Simulation summary

tetragonal GaB₂N₂P [I4̄m2] / PBEsol / c13 135.6 GPa / c33 415.0 GPa / c44 196.9 GPa / Poisson's ratio ν_H in the Hill approximation 0.194 / empirical Vickers hardness estimate 24.86 GPa / longitudinal wave velocity of the polycrystalline aggregate 9.974 km/s
monoclinic CsAgAsCl₆ [C2], +0.5% strain applied along the [001] axis / PBEsol / ΔE vs. the undeformed cell 0.040 meV/atom / uniaxial stress (tension positive) 0.042 GPa
Cu2ZnSnSe3S [Cm] / r2SCAN / enthalpy of formation -0.50 eV atom⁻¹
Pt7Ni2 [P-31m], +2.4% biaxial strain in the (11-20) plane / HSE06 (remark: doubtful) / volume per atom 15.0 Å^3/atom
orthorhombic Sc₂ZrZnCu₂Al₃ [Amm2] / r2SCAN+SOC / N(E) within ~0.2 eV of E_F 0.518 states/eV per atom
rhombohedral Ta₂NbWC₃ [R3m] / PET-OMat-S (machine-learned potential) / c44 35.10 GPa / Poisson's ratio ν_H in the Hill approximation 0.367 / longitudinal wave velocity of the polycrystalline aggregate 5.397 km/s / polycrystalline shear wave velocity 2.472 km/s / Debye temperature from elastic constants 360.2 K
cubic NaLaAuAs [F4̄3m] / WC / average electron effective mass 0.14 m_0
Cs2Ac2SeS3 [Pm] / PBEsol / ε(0) 12.4
orthorhombic tin monoxide [Pca2₁], pressurized to 6 GPa / r2SCAN+rVV10 (remark: without LO-TO splitting) / ω_max(Γ) 493 1/cm
A15 Mo₃Sn [Pm3̄n], biaxial ε_∥ = -1%, (001) plane / LDA (VWN) / N(E) within ~0.2 eV of E_F 0.604 states/eV per atom
rhombohedral SrY₂Al₉ [R3̄m], cell parameters taken from LaY₂Al₉ / PBEsol / intrinsic resistivity at 300 K 29.9 uOhm cm
K2MgH3F [Immm] / PBEsol / incompressibility 28 GPa
trigonal TaMo₂SiC₄ [P3m1] / r2SCAN / crystallographic density D_x 7.595 g/cm3 / average nearest-neighbor distance ⟨d_NN⟩ 1.978 Å / lattice parameter along the a axis 3.422 Å / cell parameter along the c axis 9.678 Å / average Ta-site bond length (4 nearest neighbors) 2.084 Å
monoclinic ordered TiSi₀.₇₅Ge₀.₂₅ [Cm] / PBEsol / longitudinal wave velocity of the polycrystalline aggregate 7.494 km/s / polycrystalline shear wave velocity 4.354 km/s / Debye temperature from elastic constants 586.1 K
tetragonal Ca₃BeN₂O [P4/mmm] / rSCAN / volume per atom 14.2 Å^3/atom
Ba3SSe2 [P-3m1] / rSCAN / volume per atom 35.7 Å^3/atom
MgCdZn2S4 [P-42m] / PBEsol / long-wavelength refractive index n_∞ averaged over polarisation directions 2.369
monoclinic ordered TaGe₀.₅Si₁.₅ [Cm], cell parameters taken from W₂GeSi₃ / r2SCAN / electron-phonon coupling strength λ 0.259 / electronic MFP λ_e (T = 300 K) 15.76 nm
CaPtGeSi2 [I4mm] / PET-OMat-S (machine-learned potential) (remark: without LO-TO splitting) / ω_max(Γ) 338 1/cm
trigonal ordered ZnS₀.₂₅Te₀.₇₅ [P3m1] / PET-OMat-S (machine-learned potential) / incompressibility 46 GPa
tetragonal Au₂ZnSiSe₄ [I4̄] / MACE-MPA-0 (machine-learned potential) / volume per atom 24.5 Å^3/atom
trigonal Si₆GeC₅ [P31m], shear strain of +1.5% between the [11̄00] and [0001] directions / MACE-MPA-0 (machine-learned potential) / ΔE vs. the undeformed cell 0.683 meV/atom / τ 1.192 GPa
tetragonal CaZr₂Ir₂ [I4/mmm], biaxial ε_∥ = -3%, (001) plane / r2SCAN (remark: without LO-TO splitting) / ω_max(Γ) 254 1/cm
monoclinic ordered InTe₀.₂₅Se₀.₅S₀.₂₅ [Cm], biaxial ε_∥ = -4.5%, (100) plane / HSE06+D3(BJ) / computed band gap 1.51 eV
rhombohedral CuSnPTe [R3m] / vdW-DF-cx / N(E) within ~0.2 eV of E_F 0.252 states/eV per atom / avg. Fermi velocity v_F 4.192 10⁵ m/s
La2CdSi2 [Immm] / PBEsol / incompressibility 68 GPa
Ni5Sn [C2/m] / HSE06 (remark: without LO-TO splitting) / ω_max(Γ) 280 1/cm
CdZn3SeTe3 [R3m] / Stillinger-Weber (force field) / c44 21.59 GPa / Poisson's ratio ν_H in the Hill approximation 0.310 / longitudinal wave velocity of the polycrystalline aggregate 3.835 km/s / polycrystalline shear wave velocity 2.012 km/s / Debye temperature from elastic constants 220.1 K
orthorhombic InGa₃Al₂As₆ [Pmm2] / PBEsol / enthalpy of formation -0.32 eV atom⁻¹
orthorhombic WTaGeSi₃ [Amm2] / HSE06 / N(E) within ~0.2 eV of E_F 0.198 states/eV per atom
monoclinic PtTeF₂ [P2₁/m] / rev-vdW-DF2 / enthalpy of formation -1.05 eV atom⁻¹
monoclinic Pt₃IrSi₂ [Cm] / vdW-DF3-opt2 / computed band gap 0.00 eV